DFT results

| compound | symmetry | case | method | result |
|---|---|---|---|---|
| SrMgCu<sub>2</sub>Si<sub>2</sub> | P-3m1, trigonal | - | r²SCAN | lattice constant a 4.163 Å; lattice constant c 7.292 Å; density 4.479 g/cm³; mean distance to the nearest neighbour 2.600 Å |
| CsHO | Cmc2<sub>1</sub>, orthorhombic | +3% biaxial strain in the (001) plane | r²SCAN | lattice constant a 4.463 Å; lattice constant b 11.76 Å; lattice constant c 4.372 Å; density 4.341 g/cm³; mean distance to the nearest neighbour 1.660 Å; shortest distance from H to its first shell of neighbours 0.970 Å |
| NbNi<sub>5</sub> | F-43m, cubic | - | r²SCAN | lattice constant a 6.529 Å; density 9.221 g/cm³; mean distance to the nearest neighbour 2.434 Å; shortest distance from Nb to its first shell of neighbours 2.708 Å; longest distance from Nb to its first shell of neighbours 2.827 Å |
| MgZrCo4 | F-43m | - | r²SCAN | lattice constant a 6.867 Å; density 7.205 g/cm³; mean distance to the nearest neighbour 2.562 Å |